When tetragonal Ba2SrCr2O6 [I4/mmm, #139] is calculated with r2SCAN+U, the conduction-band effective mass is 0.84 mₑ. When monoclinic CrRuSb6 [C2/m, #12] is calculated with r2SCAN+rVV10, the Sb 5p PDOS per atom integrated over occupied states is 3.3 and the occupied Sb 5p band center relative to the Fermi level is -2.55 eV. We ran r2SCAN+U on monoclinic KTl2CeCl6 [P2_1/c, #14] and found that its μ_Ce is 0.99 Bohr magnetons. We ran HSE on orthorhombic LaCoN3 [Cmmm, #65] and found that its largest unsigned sphere-projected magnetic moment among cobalt sites is 1.68 Bohr magnetons.